DFT results

MgZn2S3 (P3m1) / PBEsol+D3 / hole effective mass m$_{h}$* harmonically averaged over directions: 0.436 m₀
LiBiTiSnO6 (R3) / DFT (PBE) / hole effective mass m$_{h}$* harmonically averaged over directions: 2.131 m₀
LaYAl$_{2}$O$_{6}$ (R32), -0.5% equibiaxial strain in (0001) / LAK (remark: doubtful) / hole effective mass m$_{h}$* harmonically averaged over directions: 1.707 m₀
ScInO$_{3}$ (Cm) / DFT (LDA) / hole effective mass m$_{h}$* harmonically averaged over directions: 2.634 m₀
YLuSi2O7 (C2), +1.6% uniaxial strain along [001], other dimensions held / TPSS / hole effective mass m$_{h}$* harmonically averaged over directions: 2.652 m₀ / elastic strain energy: -1.173 meV atom⁻¹ / longitudinal stress in uniaxial tension (+) or compression (−): 3.204 GPa
ordered Sn$_{0.5}$Si$_{0.5}$O$_{2}$ (C2), +2.4% biaxial strain in (010), no Poisson relaxation / mBJ / hole effective mass m$_{h}$* harmonically averaged over directions: 2.507 m₀
In3Ga2N5 (R3m) / r2SCAN+SOC (remark: doubtful: the gap is so narrow that the bands may be inverted) / hole effective mass m$_{h}$* harmonically averaged over directions: 0.102 m₀
HfTiBr5Cl3 (P1) / PBE+D3(BJ) (remark: doubtful) / hole effective mass m$_{h}$* harmonically averaged over directions: 1.554 m₀